DFT results

Q: What does PBEsol give for AlCd2AgSe4 (No. 121)?
A: The incompressibility is 57 GPa.